First-principles data

Calculations on HfZrW₂C₄ (C2/m, No. 12) with DFT-PBEsol yield a formation energy of -0.51 eV per atom.
Calculations on a neutral sulfur-on-tungsten antisite in K₃WS₄ (I4̄3m, No. 217) (32-atom supercell) with DFT (r2SCAN) yield a mean outward shift of the defect site's first shell of neighbours of 0.097 Å and a largest shift of a host atom of 0.097 Å.
With r2SCAN+rVV10, we obtain for neutral boron in an interstitial position in Ca₂Au₃Zn₄Sn (P4̄m2, No. 115) (30-atom supercell) a density of states within about 0.4 eV of the Fermi level of 0.370 states/eV per atom.
With hybrid DFT (HSE06), we obtain for Sn substituting for Ge in BaMg2AgGe (I4mm) (1 in 5) a density of states within about 0.4 eV of the Fermi level of 0.368 states/eV per atom.
Calculations on ZnCdSn₂O₆ (R3, No. 146) with DFT-PBEsol yield a density of 7.105 g/cm³, a mean distance to the nearest neighbour of 2.063 Å, a lattice constant a of 5.415 Å, a lattice constant c of 14.11 Å, a mean distance from Zn to its 3 nearest neighbours of 2.051 Å and a mean distance from Cd to its 3 nearest neighbours of 2.172 Å.
Calculations on the (101) face of Ru₄FeIr₄ (I4/mmm, No. 139) (thickness t = 10.2 Å) with PBEsol+DMFT yield a largest lasting moment of a d shell in the paramagnet of 1.956 μB, a largest instantaneous moment of a d shell of 2.485 μB and a mass enhancement of the quasiparticles of 1.882.
With MS-PBEl, we obtain for a neutral carbon vacancy (site 1 of 2) in GeSi₁₁C₂ (Cm, No. 8) (28-atom supercell) (remark: doubtful: a label or description may not fit the structure that was computed) a density of states within about 0.4 eV of the Fermi level of 0.131 states/eV per atom.
Calculations on a neutral cobalt-on-nickel antisite (next to 4 Co and 8 Ni) in CoPtNi₃ (I4mm, No. 107) (25-atom supercell) with DFT (r2SCAN) yield a density of states within about 0.4 eV of the Fermi level of 1.069 states/eV per atom, a spin polarisation near the Fermi level of -68.88 %, a net spin moment of the cell of 23.69 μB and a largest spin moment on one atom of 2.070 μB.